Simulation summary

r2SCAN+rVV10//rev-vdW-DF2 predicts that the reaction Si2H6* → 2 SiH3* on Ru(0001) precovered with 2.5 acac per nm² (1.59 nm² cell, acac: acetylacetonate) (remark: the same calculation in rev-vdW-DF2 missed its lab check on clean surfaces' barriers; any barrier to entering the layer is left out) has a transition-state level on the energy profile, with the gas-phase reactant as zero of -4.23 eV.
r2SCAN+rVV10//rev-vdW-DF2 predicts that the loss of one H atom from adsorbed HCHO to the Mo(110) surface, leaving HCO* and H*, at a CO precoverage of 12.5 per nm² (lateral cell area: 1.12 nm²) (remark: the same calculation in rev-vdW-DF2 missed its lab check on clean surfaces' barriers; the barrier may be too high, as the path starts above the reactants' lowest state; any barrier to entering the layer is left out) has a transition-state level on the energy profile, with the gas-phase reactant as zero of -0.93 eV.
rev-vdW-DF2 gives the dissociative step H₂* → 2 H* on the Rh(211) slab precovered to 2.2 hfac nm⁻² (1.78 nm² cell, hfac: hexafluoroacetylacetonate) (remark: this method missed its lab check on clean surfaces' barriers; the search may have missed a lower arrangement of the layer; any barrier to entering the layer is left out) a transition-state level on the energy profile, with the gas-phase reactant as zero of -0.30 eV.
rev-vdW-DF2 predicts that the reaction Ir(acac)(CO)2* → Ir(acac)(CO)* + CO* on Ir(211) precovered with 5.5 H per nm² (1.82 nm² cell, acac: acetylacetonate) (remark: this method missed its lab check on clean surfaces' barriers) has a transition-state level on the energy profile, with the gas-phase reactant as zero of -2.86 eV and a ΔETS relative to the clean surface (gas-phase reference for both) of 1.48 eV.